DFT results

According to rev-vdW-DF2, AlInS2Se (Cmc21) has an average volume per atom of 24 Å³ per atom.
At the LDA level, NaLiPb2S3 (Cm) shows an average volume per atom of 24 Å³ per atom.